Simulation summary

At the PBEsol level, a substitutional Au impurity at the Cu site in La₃Cu₄Al₄ (I-42m, #121) (1 out of 12) shows a substitution energy of -1.07 eV.
According to rMS-RPBEl, a substitutional Pd impurity at the Ag site in Ca₂AgSi₃ (Fmmm, #69) (1 out of 4) (remark: doubtful: it includes the strain energy of another functional's geometry) has a substitution energy of -1.22 eV.
At the AM05 level, a substitutional Y impurity at the Sc site in MgCu2-type ScAl₂ (1 out of 8) (remark: doubtful: it includes the strain energy of another functional's geometry) shows a substitution energy of -0.09 eV.
At the LDA level, a substitutional Br impurity at the Te site (6-fold site) in sulphotsumoite (Bi₃Te₂S) (1 out of 12) (remark: doubtful: it includes the strain energy of another functional's geometry) shows a substitution energy of -0.55 eV.
According to PBEsol, In substituting for Sn in PtAu2Sn3 (R-3c) (1 in 12) has a substitution energy of -0.02 eV.
According to HSE06, Sc substituting for Ta in TaNbMo2C2 (P3m1) (1 in 4) has a substitution energy of 0.14 eV.
At the HSE06 level, Si substituting for Sn (site 2 of 2) in SnF3 (Fm-3m) (1 in 8) (remark: doubtful: it includes the strain energy of another functional's geometry) shows a substitution energy of 1.32 eV.
According to SOGGA, a substitutional As impurity at the Fe site in FeSn₂ (Fmmm, #69) (1 out of 12) (remark: doubtful: it includes the strain energy of another functional's geometry) has a substitution energy of 2.02 eV.
At the mBEEF level, a substitutional Zn impurity at the Al site in a sheet of AlCl₃ (1 out of 8) (remark: doubtful: it includes the strain energy of another functional's geometry) shows a substitution energy of 4.32 eV.
At the r2SCAN+SOC level, a substitutional Sn impurity at the In site (next to 4 As) in In₅AlP₄As₂ (P-4m2, #115) (1 out of 20) (remark: doubtful: it includes the strain energy of another functional's geometry) shows a substitution energy of 1.34 eV.
At the SevenNet-l3i5 (machine-learned potential) level, a substitutional Ge impurity at the In site in HfCoPtIn (R3m, #160) (1 out of 8) shows a substitution energy of -0.25 eV.
According to r2SCAN+SOC, a substitutional Pt impurity at the Cu site (next to 10 Cu and 2 Rh) in RhCu₈ (I4/mmm, #139) (1 out of 24) (remark: doubtful: it includes the strain energy of another functional's geometry) has a substitution energy of -0.33 eV.